DFT results

Compound; Case; Theory; Remark; Result
Ru(EtCp)2 adsorbed on bare θ-TaN(0001), ending in Ta; molecular adsorption, coverage 1.12 nm⁻²; rev-vdW-DF2; "the same calculation in r2SCAN+rVV10 missed its lab check; partly dissociated, with a bond stretched by over 18%; the surface is metastable, as it has a lower form; at best metastable, as a reacted form is lower in r2SCAN+rVV10"; adsorption energy (negative if bound) -3.79 eV
SnO2 (P42/mnm) with W on 6.25% of the Sn sites (1.7×10²¹ cm⁻³); periodic array of neutral dopants, at the undoped r2SCAN lattice, no spin-orbit coupling; TASK on r2SCAN geometries; "not checked against measurements; dopant states pin the Fermi level, so the carrier count is an estimate"; "mean energy of the second-lowest majority-spin W d level in the conduction band (above the valence band edge) 4.16 eV; bottom of the second-lowest majority-spin W d level in the conduction band (above the valence band edge) 4.13 eV; top of the second-lowest majority-spin W d level in the conduction band (above the valence band edge) 4.19 eV; filling of the second-lowest majority-spin W d level in the conduction band 0.0 %; share on W of the second-lowest majority-spin W d level in the conduction band 75 %"